* Ag₆SnSb in P4/mmm, substitutional Pb impurity at the Sn site, 1 in 4: r²SCAN ΔE_sub 0.19 eV
* Ti₄As₃ in I-43d, substitutional Zn impurity at the As site, 1 in 12: r²SCAN ΔE_sub 1.69 eV
* HfSnS₃Se in P-1, substitutional P impurity at the Se site, 1 in 4: r2SCAN+D3(BJ)-ATM ΔE_sub 2.40 eV
* wurtzite-stannite Cu₂ZnSnS₄, substitutional I impurity at the S site (site 3 of 3), 1 in 16: PBEsol ΔE_sub 1.08 eV
* ScNbAs in P4/nmm, Hf substituting for Sc, 1 in 8: HSE06 ΔE_sub 0.35 eV
* Hf₃TiO₈ in Pm, substitutional N impurity at the O site (site 4 of 8), 1 in 32: r2SCAN+D3(BJ) (remark: doubtful: it includes the strain energy of another functional's geometry) ΔE_sub 5.02 eV
* D022 TaAl₃, substitutional Ag impurity at the Al site (site 1 of 2), 1 in 27: PBEsol ΔE_sub 1.06 eV
* Hf2ZrNbS8 in P3m1, N substituting for S (site 1 of 8), 1 in 24: HSE06+D3(BJ) ΔE_sub 2.06 eV
* CuCd₆InO₈ in P-42m, substitutional Zn impurity at the Cd site (site 3 of 3), 1 in 12: N12 (remark: doubtful: it includes the strain energy of another functional's geometry) ΔE_sub -0.95 eV
* ZrTi2NiSi4 in Pm, V substituting for Zr, 1 in 4: r²SCAN ΔE_sub 1.22 eV
* Bi4Sb2Se4Te5 in P1, Si substituting for Sb (next to 4 Se and 2 Te), 1 in 4: HSE06+D3(BJ) ΔE_sub 0.71 eV
* Cd3Hg2Te5 in Cm, S substituting for Te (next to 4 Cd), 1 in 15: PBEsol ΔE_sub -0.33 eV
* NbRu₂Al in Fm-3m, substitutional Pd impurity at the Al site, 1 in 8: LDA (remark: doubtful: it includes the strain energy of another functional's geometry) ΔE_sub 2.69 eV
* SrO₆Br₂ in Cc, substitutional S impurity at the O site (site 6 of 6), 1 in 24: HSE06 (remark: doubtful: it includes the strain energy of another functional's geometry) ΔE_sub 2.06 eV
* FeSi-type RuSi in P213, Te substituting for Si, 1 in 16: SG4 ΔE_sub 3.09 eV
* Mg₂In₉Sn in P4/mmm, substitutional Cu impurity at the Mg site, 1 in 4: optPBE-vdW (remark: doubtful: it includes the strain energy of another functional's geometry) ΔE_sub 0.64 eV
* Ba₂IrO₄ in I4/mmm, substitutional Ca impurity at the Ba site, 1 in 10: PBEsol ΔE_sub 0.15 eV
* Cd₂Zn₂S₃Se in R3m, substitutional Sb impurity at the Cd site (site 1 of 2), 1 in 8: r2SCAN+rVV10 (remark: doubtful: the cell's symmetry or starting geometry may have kept it from a lower structure) ΔE_sub 3.27 eV
* Ti₂Ag in I4/mmm, substitutional Sb impurity at the Ag site, 1 in 9: HSE06 ΔE_sub -0.82 eV
* Mg₉In₂Al in P4/mmm, substitutional Ga impurity at the Mg site (site 1 of 4), 1 in 36: PBEsol ΔE_sub -0.14 eV
* Cu₂ZnSnSe₄ in I-42m, substitutional Zr impurity at the Cu site, 1 in 10: r²SCAN ΔE_sub -0.32 eV
* Cu₃AsS₄ in P-43m, substitutional Be impurity at the Cu site, 1 in 12: PET-OMat-S (machine-learned potential) ΔE_sub -1.17 eV
* LaNi₄Cu in F-43m, substitutional Cd impurity at the Cu site, 1 in 4: rMS-RPBEl (remark: doubtful: it includes the strain energy of another functional's geometry) ΔE_sub -0.61 eV
* InAlP₂ in Pm, substitutional Se impurity at the P site (site 1 of 6), 1 in 12: PBEsol+D3 (remark: doubtful: it includes the strain energy of another functional's geometry) ΔE_sub 0.38 eV